{"formula": "rhombohedral Hg1 Pb2 S4 Sn1", "sg": "R3̄m", "xc": "DFT (r2SCAN)", "directionally averaged hole effective mass (harmonic mean) [m_e]": 0.526}
{"formula": "tetragonal Fe1 Ga2 Ta2", "sg": "P4/mbm", "xc": "MS-PBEl", "enthalpy of formation [eV atom⁻¹]": -0.1}
{"formula": "trigonal Cl6 Li2 Ti1", "sg": "P3̄1m", "xc": "PET-OMAD-S+D3(BJ) (machine-learned potential)", "bulk modulus B0 [GPa]": 22}
{"formula": "orthorhombic Ca1 Mg1 S2", "sg": "Pmmn", "xc": "DFT (LDA)", "directionally averaged hole effective mass (harmonic mean) [m_e]": 0.561}